DFT results

We ran LDA on InGa3As4 (space group Pmm2) (+0.5% isotropic strain within the (010) plane) and found that its strain-induced change in total energy is 0.546 meV/atom and its mean in-plane stress σ∥ (positive = tensile) is 0.719 GPa.